First-principles data

CHOH(ads) on Mo5Si3(110) with Si termination / RPBE//rev-vdW-DF2 (remark: the same calculation in rev-vdW-DF2 missed its lab check) / formation energy w.r.t. CH4(g) + H2O(g) + H2(g) 2.22 eV
polar Pca2₁ phase of HfO2 with 3.12 cat.% Si and 3.12 cat.% Sn, stress-free, one Hf30SiSnO64 SQS, monodomain, 1 = long axis, 3 = polarization direction with fluorite as the nonpolar reference / DFT (LDA) (remark: not checked against measurements) / piezoelectric stress constant e33 -1.69 C/m2 / piezoelectric stress constant e31 -1.95 C/m2 / piezoelectric stress constant e32 -1.60 C/m2 / piezoelectric stress constant e15 -0.34 C/m2 / piezoelectric stress constant e24 0.74 C/m2
surface Rh vacancy on Rh/Si-terminated RhSi(101) (MnP structure), surface atoms repositioned to the most stable arrangement identified in the cell of the ideal termination / RPBE + transition-state theory with r2SCAN vibrations (remark: the same calculation in r2SCAN missed its lab check on pure metals' adatoms; a lower path may exist) / log10[Dd (cm²/s)] along [010] at T = 300 °C -16.2 / base-10 logarithm of the surface mass-transport coefficient δD in cm³ s⁻¹ in the [010] direction at 100 °C, stoichiometric material -46.4 / base-10 logarithm of the surface mass-transport coefficient δD in cm³ s⁻¹ in the [010] direction at 300 °C, stoichiometric material -33.6 / base-10 logarithm of the surface mass-transport coefficient δD in cm³ s⁻¹ in the [010] direction at 400 °C, stoichiometric material -30.1
near-interface oxygen vacancy in a-ZrO2/a-SiO2, 5.6 Å deep in the a-ZrO2 layer measured from interface 1, bonded to 3 Zr / DFT-HSE06 (remark: one site in one model) / total spin magnetization in charge state 0 0.00 Bohr magnetons / shortest Zr-Zr distance across the vacancy in charge state 0 2.99 Å